DFT results

Compound	Space group	Functional	Remark	Energy of mixing ΔE_mix (reference states: Ca2HfBiO6 and Sr2HfBiO6, both in space group C2/m) [meV/atom]
BiHfCaSrO6	No. 8	DFT-LDA	doubtful: it includes the strain energy of another functional's geometry	3.487